Relaxed structures from a DFT study of a Si vacancy near the interface of HfO2/SiO2 on Si0.75Ge0.25(001) strained to Si

They can include metastable forms and reference structures, such as a clean host or a free molecule. Learned potentials proposed many of the starting structures, and made any amorphous part.

A periodic cell (Ge22H4Hf33O130Si99, charge -1, net moment 1 μB), relaxed in r2SCAN:
288
Lattice="10.8885 0 0 0 10.8885 0 1.0626 -0.3853 38.1647" pbc="T T T"
O 2.892 2.712 0.06
O 8.337 8.137 0.123
Si 9.518 9.256 0.239
Si 4.083 3.823 0.252
Si 4.069 9.353 0.305
Si 1.633 1.718 0.365
Si 2.012 6.988 0.354
Si 7.239 6.976 0.417
Si 7.585 1.772 0.559
Si 9.218 3.539 0.554
Si 0.27 8.113 1.532
Ge 2.846 0.026 1.584
Si 5.717 2.741 1.625
Ge 5.62 8.174 1.633
Si 8.64 0.04 1.738
Si 3.074 5.411 1.703
Ge 8.339 5.376 1.74
Ge 0.137 2.717 1.847
Si 4.298 1.393 2.972
Si 9.837 6.76 2.978
Si 1.521 9.504 3.016
Ge 7.064 9.6 2.968
Si 6.962 4.061 3.139
Si 4.37 6.766 3.084
Ge 1.639 4.073 3.166
Si 9.955 1.245 3.345
Si 5.632 0.031 4.335
Ge 8.416 8.142 4.349
Si 2.931 8.15 4.326
Si 8.396 2.68 4.441
Si 0.225 5.474 4.451
Si 5.67 5.451 4.499
Ge 2.901 2.481 4.634
Si 0.509 10.812 4.745
Si 6.958 1.375 5.74
Si 4.25 4.1 5.737
Si 4.168 9.638 5.672
Si 9.718 4.112 5.788
Si 1.552 6.867 5.752
Si 6.985 6.876 5.799
Si 9.744 9.516 5.754
Si 2.522 0.312 6.565
Ge 8.338 0.008 7.106
Ge 5.579 2.735 7.12
Ge 2.896 5.484 7.125
Si 5.555 8.284 7.118
Si 11.046 2.784 7.216
Si 8.348 5.505 7.163
Ge 11.027 8.143 7.17
Si 4.053 1.382 8.333
Ge 1.528 9.729 8.338
Si 9.673 1.409 8.509
Ge 6.938 4.148 8.52
Si 1.493 4.168 8.538
Si 4.254 6.875 8.498
Si 6.93 9.589 8.516
Si 9.656 6.828 8.586
Si 10.988 0.027 9.847
Si 5.522 0.097 9.783
Si 2.895 2.816 9.828
Ge 2.878 8.288 9.835
Ge 8.285 2.739 9.934
Si 5.567 5.519 9.905
Si 11.032 5.5 9.939
Si 8.283 8.233 9.906
Si 1.492 1.432 11.074
Si 4.303 9.611 11.211
Si 6.866 1.379 11.31
Si 9.647 4.143 11.262
Si 4.237 4.153 11.299
Si 1.496 6.904 11.261
Si 6.925 6.865 11.253
Si 9.628 9.594 11.301
Ge 2.893 0.145 12.455
Ge 11.007 2.688 12.512
Si 2.908 5.598 12.633
Si 11.023 8.239 12.647
Si 8.239 0.025 12.723
Si 5.58 2.778 12.719
Ge 8.274 5.511 12.664
Ge 5.612 8.235 12.695
Ge 1.508 4.127 13.837
Si 1.582 9.647 13.841
Si 4.21 1.369 14.033
Si 9.687 1.351 14.012
Si 9.685 6.89 14.047
Si 6.919 4.132 14.127
Si 4.173 6.946 14.144
Ge 6.972 9.565 14.302
Si 2.572 2.548 15.191
Si 10.856 5.246 15.194
Si 0.475 0.224 15.262
Si 8.651 3 15.287
Si 3.196 8.808 15.309
Si 5.783 5.792 15.415
Si 4.989 10.458 15.354
Si 8.194 7.872 15.595
O 1.47 1.449 15.71
O 9.756 4.134 15.773
O 6.998 6.794 15.86
H 0.728 5.846 16.312
O 8.135 2.223 16.64
O 3.024 3.321 16.554
O 11.135 10.297 16.683
H 5.223 -0.002 16.766
O 2.415 8.685 16.791
O 5.091 5.429 16.856
O 8.836 8.089 17.11
Si 1.221 9.403 17.642
Si 7.833 2.733 18.141
Si 2.561 3.402 18.096
O 6.441 3.559 18.06
O 1.038 4 18.221
O 9.999 5.937 18.169
Si 5.285 4.672 18.258
Si 9.74 7.528 18.34
O 11.164 8.294 18.354
O 9.197 3.489 18.639
O 2.648 1.929 18.739
O 3.796 4.238 18.774
Si 10.473 4.51 18.792
O 1.915 10.29 18.813
O 7.45 1.513 19.115
O 5.918 5.589 19.445
Si 2.033 0.774 19.665
O 8.976 7.765 19.79
O 11.424 1.291 20.054
O 6.645 10.088 20.145
Si 7.511 0.566 20.408
O 10.702 4.735 20.372
O 9.101 0.261 20.622
O 2.899 0.578 21.017
Si 6.372 5.193 20.951
Si 10.37 1.037 21.224
O 7.816 4.535 21.23
Si 9.179 7.997 21.384
Hf 5.988 8.802 21.464
O 5.274 4.16 21.592
O 6.372 6.661 21.669
O 7.044 1.233 21.799
O 3.24 5.758 21.828
O 10.352 8.949 21.764
Hf 9.704 4.467 21.982
O 10.016 2.42 22.073
O 4.142 8.229 22.057
O 9.304 6.581 22.234
O 7.839 8.576 22.219
O 2.844 3.141 22.325
O 1.542 7.696 22.319
Si 3.88 4.365 22.351
O 11.031 0.28 22.501
Si 3.005 7.183 22.54
O 5.384 10.273 22.737
Hf 3.135 1.028 22.926
O 11.283 4.808 23.308
Hf 0.684 9.232 23.293
O 2.578 9.957 23.448
Hf 7.569 6.63 23.494
Hf 6.569 0.847 23.69
O 4.886 1.943 23.745
O 1.587 1.806 23.891
O 3.833 4.596 24.01
O 6.463 4.999 23.984
Hf 10.43 1.535 24.126
O 8.851 4.859 24.113
O 8.402 1.97 24.171
O 3.337 7.202 24.214
O 5.872 7.604 24.215
Hf 1.84 3.821 24.335
Hf 4.433 9.19 24.292
O 11.455 7.822 24.828
Hf 10.422 6.025 24.897
O 10.638 10.597 24.904
O 8.721 7.44 24.952
O 6.223 10.138 25.049
O 3.717 0.313 25.234
Hf 7.496 3.597 25.18
Hf 5.035 5.91 25.154
O 10.999 3.06 25.426
O 1.374 5.471 25.628
O 6.573 1.662 25.703
Hf 4.534 2.177 25.885
O 2.713 3 26.06
O 5.58 3.995 26.095
Hf 2.153 7.303 26.179
O 3.715 8.755 26.198
O 6.7 6.253 26.494
O 3.754 6.006 26.676
O 8.608 9.754 26.689
O 9.788 5.982 26.774
Hf 6.821 -0.261 26.917
O 1.464 0.759 27.023
Hf 8.3 7.568 26.952
O 1.283 9.103 27.041
Hf 10.527 10.406 26.962
O 7.995 3.739 27.071
Hf 3.026 10.453 27.084
O 9.932 1.437 27.203
Hf 0.945 2.699 27.328
O 4.697 0.872 27.521
O 6.497 8.804 27.725
Hf 6.513 4.897 28.066
O 1.947 6.886 28.24
O 9.973 7.926 28.193
O 7.272 1.117 28.349
O 10.393 3.898 28.366
O 2.249 3.772 28.487
Hf 8.881 2.478 28.55
O 4.913 3.651 28.629
Hf 3.382 5.456 28.668
O 8.025 6.156 28.72
Hf 9.959 5.837 28.926
O 5.229 6.374 29.015
O 2.778 9.701 29.046
O 10.626 10.316 29.044
Hf 0.835 8.492 29.154
Hf 5.607 1.86 29.378
O 0.931 1.852 29.521
O 7.309 3.451 29.574
Hf 5.778 8.314 29.566
O 5.422 10.469 29.832
O 3.736 1.486 30.061
O 11.077 6.912 30.28
O 9.284 1.854 30.438
Hf 2.369 2.951 30.374
O 7.396 8.197 30.542
O 2.913 5.088 30.551
Hf 3.619 10.342 30.701
Hf 10.91 0.468 30.761
O 9.556 4.638 30.909
O 4.418 8.452 31.062
O 0.919 9.336 31.06
O 5.866 2.472 31.408
Hf 7.943 3.217 31.574
O 1.957 0.827 31.772
O 1.071 3.658 31.831
Si 10.591 4.475 32.133
Si 7.727 8.384 32.115
O 3.526 3.355 32.241
O 7.081 4.904 32.23
Hf 11.181 7.845 32.331
O 2.411 7.183 32.436
O 9.188 7.817 32.367
O 9.896 0.078 32.451
O 7.484 9.929 32.5
Hf 2.532 5.154 32.645
Si 4.85 2.565 32.691
O 7.821 1.68 32.802
O 11.251 5.787 32.791
O 6.515 7.566 32.922
O 3.212 9.803 32.872
O 4.272 1.075 33.029
Si 8.427 0.226 33.113
O 4.743 5.916 33.113
Si 2.754 0.444 33.166
O 9.767 3.561 33.23
Hf 4.066 7.922 33.151
Si 6.394 5.911 33.258
O 5.47 3.264 34.024
O 11.214 8.705 34.108
O 1.938 0.75 34.484
O 2.46 5.163 34.596
O 8.294 0.042 34.733
O 7.221 5.808 34.657
Si 10.006 3.407 34.901
O 3.438 7.564 34.998
O 11.538 2.861 35.211
O 8.819 2.476 35.438
O 9.669 4.89 35.43
O 9.285 7.445 35.394
O 3.517 2.495 35.48
Si 10.779 8.12 35.549
Si 1.979 1.932 35.615
Si 5.145 2.756 35.566
Si 8.518 6.036 35.63
Si 2.458 6.404 35.639
O 6.238 1.533 35.712
Si 7.852 1.204 35.774
O 11.839 6.946 35.88
O 5.465 3.769 36.798
O 10.85 9.188 36.792
O 1.872 1.254 37.074
O 2.847 5.814 37.098
O 7.898 5.965 37.12
H 5.738 9.537 37.234
O 8.214 0.732 37.263
H 10.794 3.548 37.389
O 4.051 7.821 38.021

A periodic cell (Ge22H4Hf33O130Si99), relaxed in r2SCAN:
288
Lattice="10.8885 0 0 0 10.8885 0 1.0626 -0.3853 38.1647" pbc="T T T"
O 2.824 2.786 0.131
O 8.326 8.147 0.169
Si 9.491 9.282 0.229
Si 4.056 3.856 0.258
Si 2.023 7.065 0.323
Si 4.103 9.394 0.349
Si 1.59 1.753 0.387
Si 7.221 6.99 0.445
Si 7.539 1.833 0.514
Si 9.212 3.589 0.555
Si 0.265 8.149 1.515
Ge 2.85 0.076 1.594
Si 5.699 2.782 1.643
Si 8.528 0.077 1.667
Si 3.09 5.498 1.673
Ge 5.612 8.181 1.709
Ge 8.322 5.391 1.776
Ge 0.098 2.744 1.904
Si 4.326 1.392 2.999
Si 9.844 6.791 2.972
Si 1.52 9.537 2.988
Ge 7.05 9.648 3.012
Ge 1.67 4.195 3.121
Si 6.922 4.1 3.183
Si 4.34 6.78 3.155
Si 9.702 1.301 3.278
Ge 8.454 8.196 4.347
Si 5.61 0.045 4.443
Si 2.902 8.181 4.368
Si 0.276 -0.014 4.495
Si 0.21 5.486 4.458
Si 8.221 2.699 4.584
Ge 3.142 2.779 4.567
Si 5.689 5.482 4.585
Si 1.63 1.383 5.816
Si 9.716 4.099 5.798
Si 1.586 6.827 5.753
Si 7.092 6.888 5.807
Si 4.263 9.512 5.759
Si 9.769 9.538 5.782
Si 6.761 1.384 5.996
Si 4.611 4.089 6.126
Si 2.964 0.007 7.145
Si 0.221 2.741 7.147
Ge 8.335 0 7.167
Ge 2.968 5.484 7.195
Si 8.395 5.498 7.16
Ge 11.081 8.133 7.188
Si 5.667 8.203 7.16
Ge 6.705 4.115 8.146
Ge 4.549 1.405 8.242
Si 9.714 1.403 8.499
Si 1.576 4.098 8.53
Ge 1.554 9.584 8.536
Si 9.731 6.78 8.591
Si 4.304 6.879 8.567
Si 7.034 9.497 8.58
Si 3.078 2.777 9.748
Ge 8.185 2.751 9.747
Si 5.697 0.022 9.875
Si 11.025 0.036 9.888
Si 11.105 5.43 9.925
Si 5.646 5.472 9.865
Si 8.39 8.161 9.944
Ge 2.932 8.212 9.963
Si 1.626 1.414 11.021
Si 9.612 4.107 11.156
Si 6.988 1.359 11.32
Si 4.328 4.115 11.282
Si 1.552 6.802 11.305
Si 6.99 6.812 11.252
Si 4.369 9.585 11.259
Si 9.704 9.557 11.328
Ge 11.037 2.66 12.407
Ge 2.956 0.131 12.477
Si 8.331 -0.001 12.742
Si 5.661 2.737 12.712
Si 2.979 5.518 12.653
Ge 8.334 5.463 12.662
Ge 5.677 8.186 12.704
Si 11.094 8.184 12.657
Ge 1.521 4.066 13.797
Si 1.649 9.601 13.834
Si 9.783 1.33 13.993
Si 4.283 1.353 14.044
Si 9.737 6.851 14.047
Si 6.983 4.094 14.13
Si 4.232 6.9 14.149
Ge 7.031 9.533 14.298
Si 2.613 2.516 15.18
Si 10.914 5.208 15.189
Si 0.542 0.177 15.253
Si 8.718 2.963 15.283
Si 3.255 8.772 15.315
Si 5.84 5.756 15.418
Si 5.048 10.425 15.357
Si 8.249 7.843 15.597
O 1.563 1.375 15.703
O 9.815 4.101 15.767
O 7.054 6.764 15.849
H 0.815 5.797 16.292
O 3.018 3.336 16.524
O 8.197 2.181 16.626
O 11.176 10.252 16.664
H 5.292 -0.041 16.767
O 5.133 5.402 16.847
O 2.466 8.662 16.787
O 8.886 8.077 17.1
Si 1.265 9.374 17.641
O 6.476 3.524 18.013
Si 7.87 2.703 18.125
Si 2.581 3.388 18.081
O 10.03 5.918 18.142
O 1.064 3.991 18.221
Si 5.324 4.635 18.247
Si 9.781 7.507 18.339
O 11.212 8.261 18.345
O 9.224 3.473 18.623
O 2.662 1.905 18.698
O 3.832 4.204 18.75
Si 10.496 4.497 18.79
O 1.946 10.274 18.804
O 7.48 1.487 19.095
O 5.957 5.546 19.431
Si 2.053 0.766 19.651
O 9.014 7.75 19.78
O 11.44 1.279 20.031
O 6.662 10.079 20.137
Si 7.529 0.554 20.402
O 10.711 4.735 20.366
O 9.12 0.255 20.621
O 2.918 0.588 21.003
Si 6.385 5.179 20.953
Si 10.392 1.034 21.212
O 7.828 4.525 21.239
Si 9.197 7.993 21.378
Hf 5.996 8.8 21.461
O 5.278 4.155 21.589
O 6.378 6.655 21.653
O 7.055 1.233 21.784
O 3.251 5.761 21.823
O 10.361 8.956 21.758
Hf 9.717 4.465 21.983
O 4.147 8.233 22.042
O 10.035 2.419 22.057
O 9.319 6.579 22.228
O 7.852 8.567 22.203
O 2.844 3.147 22.317
Si 3.885 4.367 22.348
O 1.549 7.7 22.312
O 11.062 0.286 22.489
Si 3.013 7.187 22.532
O 5.4 10.274 22.729
Hf 3.136 1.039 22.918
O 11.289 4.815 23.305
Hf 0.695 9.237 23.286
O 2.59 9.963 23.438
Hf 7.577 6.633 23.483
Hf 6.574 0.856 23.677
O 4.888 1.948 23.731
O 1.595 1.818 23.894
O 3.839 4.598 24.008
O 6.467 5.007 23.982
Hf 10.437 1.544 24.113
O 8.857 4.865 24.107
O 8.408 1.981 24.159
O 3.345 7.208 24.207
O 5.878 7.613 24.197
Hf 1.844 3.831 24.335
Hf 4.439 9.199 24.285
O 11.459 7.832 24.822
Hf 10.425 6.035 24.891
O 8.722 7.448 24.943
O 10.64 10.609 24.894
O 6.221 10.153 25.045
Hf 5.037 5.923 25.148
O 3.715 0.33 25.227
Hf 7.501 3.606 25.175
O 10.998 3.069 25.42
O 1.374 5.482 25.626
O 6.574 1.676 25.692
Hf 4.534 2.194 25.872
O 2.713 3.014 26.063
O 5.583 4.01 26.095
Hf 2.154 7.317 26.173
O 3.714 8.77 26.189
O 6.693 6.276 26.49
O 3.755 6.021 26.671
O 8.607 9.768 26.679
O 9.785 5.997 26.768
Hf 6.825 -0.241 26.909
Hf 8.298 7.584 26.942
O 1.458 0.777 27.02
O 1.281 9.121 27.033
Hf 10.525 10.423 26.952
O 7.99 3.756 27.07
Hf 3.023 10.472 27.07
O 9.925 1.453 27.203
Hf 0.938 2.716 27.322
O 4.688 0.901 27.517
O 6.493 8.83 27.724
Hf 6.506 4.918 28.058
O 1.938 6.901 28.234
O 9.973 7.943 28.183
O 7.26 1.137 28.347
O 10.386 3.916 28.367
Hf 8.873 2.496 28.544
O 2.238 3.792 28.487
O 4.902 3.678 28.632
Hf 3.378 5.473 28.661
O 8.023 6.172 28.713
Hf 9.955 5.858 28.915
O 5.221 6.399 29.012
O 2.776 9.716 29.035
O 10.621 10.333 29.039
Hf 0.833 8.512 29.143
Hf 5.593 1.879 29.371
O 0.923 1.87 29.522
O 7.296 3.469 29.572
Hf 5.763 8.339 29.557
O 5.404 10.494 29.833
O 3.723 1.51 30.068
O 11.064 6.941 30.282
O 9.273 1.876 30.438
Hf 2.354 2.976 30.37
O 2.899 5.119 30.549
O 7.377 8.211 30.54
Hf 3.598 10.365 30.694
Hf 10.897 0.49 30.752
O 9.538 4.662 30.912
O 4.407 8.478 31.065
O 0.926 9.363 31.053
O 5.851 2.499 31.413
Hf 7.926 3.243 31.563
O 1.939 0.858 31.784
O 1.057 3.692 31.828
Si 10.577 4.507 32.132
Si 7.711 8.408 32.109
O 3.507 3.387 32.239
O 7.074 4.924 32.254
Hf 11.166 7.873 32.312
O 9.883 0.091 32.446
O 2.396 7.215 32.432
O 9.174 7.849 32.37
O 7.462 9.955 32.488
Hf 2.516 5.187 32.632
Si 4.831 2.6 32.688
O 7.815 1.709 32.803
O 11.235 5.82 32.792
O 6.505 7.59 32.929
O 3.206 9.838 32.877
Si 8.412 0.247 33.096
O 4.252 1.12 33.061
O 4.727 5.946 33.117
Hf 4.056 7.955 33.133
Si 2.74 0.475 33.172
O 9.762 3.596 33.24
Si 6.377 5.938 33.267
O 5.434 3.312 34.029
O 11.198 8.716 34.11
O 1.925 0.774 34.501
O 2.438 5.195 34.596
O 8.273 0.066 34.721
O 7.188 5.839 34.683
Si 9.982 3.438 34.9
O 3.419 7.609 34.992
O 11.506 2.882 35.243
O 8.786 2.512 35.431
O 9.262 7.466 35.422
O 3.487 2.527 35.52
O 9.639 4.912 35.458
Si 10.761 8.135 35.543
Si 1.951 1.956 35.626
Si 5.114 2.783 35.556
Si 8.488 6.06 35.646
Si 2.446 6.445 35.619
Si 7.813 1.239 35.733
O 6.198 1.553 35.684
O 11.828 6.976 35.909
O 5.448 3.769 36.814
O 10.814 9.21 36.795
O 1.842 1.286 37.101
O 2.868 5.874 37.087
O 7.872 5.995 37.15
O 8.149 0.789 37.239
H 5.837 9.578 37.315
H 10.806 3.637 37.412
O 4.056 7.911 38.022

A periodic cell (Ge22H4Hf33O130Si99, charge +2), relaxed in r2SCAN:
288
Lattice="10.8885 0 0 0 10.8885 0 1.0626 -0.3853 38.1647" pbc="T T T"
O 2.849 2.729 0.137
Si 4.054 3.827 0.226
O 8.329 8.101 0.185
Si 9.483 9.245 0.198
Si 1.593 1.718 0.322
Si 1.984 6.986 0.296
Si 4.07 9.341 0.273
Si 7.217 6.947 0.395
Si 7.516 1.772 0.486
Si 9.163 3.545 0.496
Ge 2.829 0.019 1.538
Si 0.251 8.105 1.5
Si 5.683 2.742 1.621
Ge 5.592 8.149 1.637
Si 8.523 0.026 1.664
Si 3.056 5.437 1.678
Ge 8.309 5.355 1.744
Ge 0.075 2.71 1.792
Si 4.292 1.331 2.938
Si 9.82 6.756 2.947
Si 1.522 9.492 2.963
Ge 7.021 9.566 2.97
Ge 1.566 4.118 3.067
Si 6.919 4.061 3.135
Si 4.344 6.768 3.099
Si 9.779 1.272 3.208
Ge 8.403 8.118 4.349
Si 5.598 0.021 4.402
Si 8.346 2.693 4.443
Si 0.199 5.473 4.447
Si 2.904 8.171 4.366
Ge 2.939 2.596 4.478
Si 5.641 5.437 4.512
Si 0.272 10.789 4.497
Si 4.333 9.457 5.712
Si 6.969 1.354 5.77
Si 4.265 4.07 5.802
Si 9.735 4.075 5.778
Si 1.57 6.83 5.752
Si 7.037 6.8 5.799
Si 9.719 9.491 5.764
Si 1.582 1.189 5.971
Ge 8.362 0 7.14
Si 5.635 2.724 7.1
Ge 0.234 8.2 7.149
Si 0.213 2.709 7.195
Ge 2.916 5.471 7.165
Si 8.418 5.475 7.185
Si 5.663 8.186 7.182
Ge 1.682 9.831 8.267
Si 9.708 1.39 8.537
Si 1.533 4.123 8.547
Ge 6.976 4.115 8.539
Si 4.307 6.832 8.537
Si 9.751 6.835 8.585
Si 7.03 9.524 8.555
Ge 4.383 1.481 8.661
Si 11.078 0.038 9.845
Ge 2.959 8.317 9.829
Si 5.709 -0.017 9.946
Si 2.913 2.847 9.941
Si 5.626 5.487 9.948
Si 11.097 5.482 9.938
Si 8.38 8.189 9.943
Ge 8.344 2.72 9.959
Si 1.54 1.413 11.131
Si 1.555 6.904 11.249
Si 9.692 4.155 11.276
Si 6.987 6.847 11.287
Si 4.355 9.576 11.295
Si 9.72 9.571 11.311
Si 6.981 1.384 11.394
Si 4.316 4.164 11.38
Ge 2.95 0.141 12.517
Ge 11.043 2.687 12.545
Ge 8.326 5.491 12.714
Si 2.97 5.62 12.664
Si 11.092 8.215 12.667
Si 8.335 -0.014 12.768
Si 5.645 2.76 12.776
Ge 5.673 8.201 12.752
Ge 1.55 4.142 13.836
Si 1.644 9.617 13.867
Si 9.743 1.341 14.039
Si 4.272 1.363 14.085
Si 9.74 6.881 14.071
Si 6.972 4.122 14.178
Si 4.222 6.944 14.196
Ge 7.025 9.549 14.338
Si 2.618 2.563 15.22
Si 10.912 5.239 15.238
Si 0.531 0.199 15.291
Si 8.7 2.974 15.341
Si 3.248 8.801 15.368
Si 5.05 10.452 15.409
Si 5.818 5.778 15.467
Si 8.249 7.858 15.635
O 1.522 1.439 15.667
O 9.811 4.117 15.761
O 7.05 6.78 15.844
H 0.801 5.839 16.338
O 3.017 3.36 16.56
O 8.181 2.187 16.662
O 11.189 10.277 16.689
H 5.313 -0.003 16.809
O 2.454 8.673 16.814
O 5.094 5.451 16.877
O 8.886 8.094 17.117
Si 1.259 9.389 17.692
O 6.465 3.572 17.965
Si 2.568 3.403 18.128
O 10.022 5.926 18.133
Si 7.84 2.732 18.167
O 1.048 4.003 18.223
Si 5.309 4.663 18.279
Si 9.769 7.51 18.375
O 11.198 8.271 18.357
O 9.209 3.493 18.625
O 2.658 1.909 18.703
O 3.82 4.224 18.776
Si 10.483 4.513 18.82
O 1.952 10.29 18.826
O 7.404 1.537 19.13
O 5.96 5.566 19.443
Si 2.059 0.781 19.689
O 8.986 7.748 19.788
O 0.558 1.296 20.045
O 6.652 10.085 20.131
Si 7.515 0.56 20.413
O 10.707 4.761 20.379
O 9.118 0.284 20.555
O 2.935 0.592 21.019
Si 6.387 5.194 20.972
Si 10.373 1.045 21.209
O 7.827 4.528 21.224
Si 9.184 8.003 21.391
Hf 5.987 8.818 21.479
O 5.276 4.164 21.585
O 6.385 6.672 21.658
O 10.368 8.959 21.719
O 7.074 1.214 21.81
O 3.245 5.759 21.815
O 10.018 2.429 22.048
Hf 9.704 4.471 22.006
O 4.14 8.232 22.025
O 9.305 6.589 22.233
O 7.85 8.592 22.214
O 2.85 3.142 22.318
Si 3.882 4.37 22.35
O 1.542 7.7 22.3
O 11.015 0.282 22.487
Si 3.006 7.187 22.523
O 5.372 10.291 22.736
Hf 3.148 1.038 22.948
O 11.287 4.819 23.302
Hf 0.685 9.233 23.276
O 2.573 9.961 23.435
Hf 7.571 6.649 23.5
Hf 6.572 0.851 23.704
O 4.895 1.962 23.749
O 1.581 1.812 23.88
O 3.832 4.605 24.005
O 6.464 5.015 23.974
Hf 10.426 1.538 24.116
O 8.853 4.865 24.099
O 8.401 1.986 24.163
O 3.338 7.212 24.198
O 5.869 7.622 24.195
Hf 1.84 3.827 24.331
Hf 4.423 9.199 24.289
O 11.455 7.826 24.811
Hf 10.423 6.031 24.895
O 8.725 7.451 24.95
O 10.632 10.601 24.889
O 6.212 10.145 25.05
Hf 5.03 5.924 25.142
O 3.706 0.331 25.215
Hf 7.494 3.607 25.172
O 10.992 3.071 25.413
O 1.372 5.477 25.625
O 6.574 1.669 25.708
Hf 4.534 2.196 25.887
O 2.707 3.007 26.054
O 5.578 4.01 26.084
Hf 2.146 7.313 26.166
O 3.707 8.768 26.188
O 6.692 6.263 26.481
O 3.75 6.02 26.667
O 8.598 9.759 26.681
O 9.779 5.983 26.769
Hf 6.813 -0.26 26.917
Hf 8.289 7.577 26.946
Hf 10.515 10.415 26.943
O 1.449 0.77 27.013
O 1.269 9.11 27.027
O 7.985 3.745 27.067
Hf 3.012 10.467 27.065
O 9.918 1.447 27.189
Hf 0.927 2.709 27.308
O 4.682 0.879 27.514
O 6.494 8.8 27.72
Hf 6.497 4.904 28.049
O 1.925 6.887 28.229
O 9.962 7.927 28.187
O 7.257 1.116 28.351
O 10.379 3.9 28.366
Hf 8.865 2.482 28.534
O 2.232 3.774 28.48
O 4.894 3.647 28.607
Hf 3.363 5.46 28.645
O 8.012 6.155 28.711
Hf 9.944 5.841 28.907
O 5.209 6.372 29.008
O 2.761 9.699 29.024
O 10.611 10.32 29.032
Hf 0.822 8.498 29.133
Hf 5.587 1.863 29.356
O 0.913 1.852 29.518
Hf 5.762 8.308 29.549
O 7.284 3.45 29.565
O 5.395 10.455 29.814
O 3.723 1.485 30.066
O 11.053 6.924 30.284
O 9.259 1.858 30.436
Hf 2.351 2.949 30.355
O 2.894 5.099 30.541
O 7.375 8.184 30.537
Hf 10.887 0.473 30.74
Hf 3.594 10.336 30.674
O 9.525 4.638 30.911
O 0.915 9.344 31.047
O 4.399 8.446 31.061
O 5.849 2.471 31.405
Hf 7.918 3.216 31.546
O 1.94 0.835 31.77
O 1.052 3.67 31.818
Si 10.571 4.481 32.12
Si 7.7 8.391 32.103
O 3.501 3.364 32.233
O 7.067 4.901 32.242
Hf 11.151 7.846 32.284
O 9.876 0.071 32.443
O 2.382 7.194 32.432
O 9.16 7.834 32.388
O 7.446 9.938 32.48
Hf 2.505 5.165 32.603
Si 4.826 2.577 32.672
O 7.807 1.696 32.819
O 11.223 5.794 32.788
O 6.492 7.571 32.925
O 3.209 9.816 32.875
Si 8.403 0.227 33.079
O 4.251 1.105 33.077
O 4.715 5.92 33.107
Hf 4.047 7.931 33.114
Si 2.742 0.453 33.151
O 9.763 3.561 33.234
Si 6.364 5.918 33.242
O 5.432 3.294 34.017
O 11.206 8.684 34.102
O 1.92 0.757 34.478
O 2.417 5.153 34.582
O 8.266 0.034 34.713
O 7.178 5.814 34.666
Si 9.977 3.408 34.88
O 3.419 7.568 35
O 11.501 2.863 35.252
O 9.635 4.88 35.45
O 9.26 7.438 35.434
O 3.485 2.513 35.532
O 8.798 2.478 35.46
Si 5.111 2.766 35.529
Si 10.764 8.1 35.519
Si 1.949 1.939 35.585
Si 8.485 6.028 35.605
Si 2.436 6.405 35.592
Si 7.808 1.209 35.71
O 6.196 1.544 35.699
O 11.829 6.954 35.935
O 5.44 3.756 36.805
O 10.803 9.183 36.785
O 1.844 1.245 37.063
O 2.841 5.8 37.073
O 7.866 5.95 37.122
O 8.123 0.729 37.229
H 5.774 9.513 37.222
H 10.762 3.614 37.367
O 4.031 7.83 38.032
